First-principles data

Compound & Case & Method & Remark & log10 of the relative uptake rate on Pt(111) versus SiO2 at 150 °C & log10 of the relative uptake rate on Pt(111) versus SiO2 at 250 °C & log10 of the relative uptake rate on Pt(111) versus SiO2 at 350 °C \\
\hline
clean Pt(111) vs. amorphous SiO2 with 4.1 OH/nm² & initial uptake of HfCl4 after the inhibitor trimethoxy(propyl)silane (100 Pa; a layer with a one-molecule gap in each cell wherever it stays), under 10 Pa of precursor & transition-state theory on r2SCAN+rVV10 (no better than guessing on published processes) & this method missed its lab check on sticking probabilities; first steps on ideal surfaces, not a film's selectivity; one patch of a glass that a learned potential made; the slab has a lower form; this approach missed its lab check on selectivity; uptake on Pt(111) is rough & 0.0 & 0.0 & 0.0 \\